DFT results

Formula & Space group & Theory & Result & lab value \\
\hline
Sr14Ni7O27 & Immm & DFT-r2SCAN & density ρ 5.54 g cm⁻³; ΔE vs. competing phases 37 meV/atom; E$_{coh}$ 5.03 eV/atom; DOS(E$_{F}$) 0.26 per eV per atom & - \\
Co2NiGe3 & Pnma & DFT-r2SCAN & density ρ 8.36 g cm⁻³; ΔE vs. competing phases 15 meV/atom; E$_{coh}$ 4.43 eV/atom; DOS(E$_{F}$) 0.15 per eV per atom & - \\
Ta$_{2}$SiB$_{2}$ & Pmmn, #59 & DFT-r2SCAN & density ρ 11.94 g cm⁻³; E$_{coh}$ 7.28 eV/atom; DOS(E$_{F}$) 0.181 per eV per atom & - \\
CaLa$_{3}$Hf$_{2}$Ru$_{2}$O$_{12}$ & P1, #1 & DFT-r2SCAN & density ρ 7.74 g cm⁻³; ΔE vs. competing phases 107 meV/atom; E$_{coh}$ 6.71 eV/atom & - \\
VIr3 & Pm-3m & DFT-r2SCAN & density ρ 18.85 g cm⁻³; ΔE vs. competing phases 19 meV/atom; E$_{coh}$ 7.05 eV/atom; DOS(E$_{F}$) 0.44 per eV per atom & - \\
TlCl & Pnma, #62 & r2SCAN+rVV10 & density ρ 6.73 g cm⁻³; ΔE vs. competing phases 18 meV/atom; E$_{coh}$ 3.01 eV/atom & TlCl (CsCl type (B2), Pm-3m): density = 7 g/cm³; TlCl (Pm-3m): cohesive energy = 508 kJ/mol (heats of formation) \\
PaO(BO$_{3}$) & P$\bar{1}$, #2 & r2SCAN+rVV10 & density ρ 5.69 g cm⁻³; ΔE vs. competing phases 86 meV/atom; E$_{coh}$ 7.35 eV/atom & - \\
W$_{5}$Si$_{3}$ & P4/nmm, #129 & DFT (LDA) & density ρ 14.75 g cm⁻³; ΔE vs. competing phases 4 meV/atom; DOS(E$_{F}$) 0.25 per eV per atom & W5Si3 (W5Si3 type, I4/mcm): density = 14.54 g/cm³ \\
Bi4Sb3Cl21 & R3 & r2SCAN+rVV10 & density ρ 3.96 g cm⁻³; ΔE vs. competing phases 41 meV/atom; E$_{coh}$ 2.78 eV/atom & - \\
KMo$_{2}$O$_{4}$ & P$\bar{1}$, #2 & DFT-r2SCAN & density ρ 5.08 g cm⁻³; ΔE vs. competing phases 32 meV/atom; E$_{coh}$ 5.40 eV/atom & - \\
YZrSiAsS2 & P4/nmm & DFT-r2SCAN & density ρ 5.10 g cm⁻³; ΔE vs. competing phases 56 meV/atom; E$_{coh}$ 5.41 eV/atom; DOS(E$_{F}$) 0.12 per eV per atom & - \\
Cu$_{4}$Al$_{20}$TeS$_{31}$ & P1, #1 & r2SCAN+rVV10 & density ρ 2.78 g cm⁻³; ΔE vs. competing phases 45 meV/atom; E$_{coh}$ 4.50 eV/atom & - \\